Compound & Symmetry & System & Functional & Result & observed \\
\hline
Zr$_4$BN & C2/m & neutral B vacancy (V$_{\mathrm{B}}$) & r2SCAN & change of the net moment by a vacancy 0.00 μB & - \\
MgVOsIr & P4mm & - & r2SCAN & volume 14 Å³/atom & - \\
NiCu$_5$SnGe (0 1 0) surface & Pm & - & r2SCAN & adsorption energy of whole H2 in r2SCAN -0.23 eV & - \\
RbLiO & Cmce & - & HSE06 & net moment 0.0 μB/atom & - \\
SiPN$_3$ & Cc & - & r2SCAN & theoretical band gap 4.9 eV & - \\
cesium nitrate-I & Pa$\bar{3}$ & - & r2SCAN & theoretical least direct gap 3.92 eV & - \\
ThB$_2$O$_5$ & P2$_1$/c & - & r2SCAN & density 6.84 g/cm³; energy above competing phases 20 meV/atom; cohesive energy 7.23 eV/atom & ThB2O5 (monoclinic, C2/m): density = 5.53 g/cm³ \\
dicobalt boride & P6$_2$22 & - & r2SCAN & density 8.29 g/cm³; energy above competing phases 9 meV/atom; cohesive energy 5.40 eV/atom; states at Fermi level 0.71 per eV per atom & Co2B (I4/mcm): density = 8100 kg/m³ \\